{"compound": "atomic O adsorbed on fluorinated monoclinic ZrO2(-111), with 18.0 F per nm²", "system": "coverage 0.75 per nm²", "method": "r2SCAN+rVV10", "remark": "the surface is metastable, as it has a lower form; a bond of the surface opens", "shortest bond from adsorbate O to surface Zr [Å]": 2.24, "shortest bond from adsorbate O to surface O [Å]": 1.48}
{"compound": "O adatom on clean ZrN(100)", "system": "coverage 0.73 per nm²", "method": "r2SCAN+rVV10", "remark": "the program warned about an electronic state; a bond of the surface opens", "shortest bond from adsorbate O to surface Zr [Å]": 1.78}